[hybrid DFT (HSE06)] Cr2CaSrO8 in #119, neutral chromium vacancy (V_Cr) (site 1 of 2), 36 atoms per supercell: mean outward shift of the defect site's first shell of neighbours = -0.367 Å, largest shift of a host atom = 0.380 Å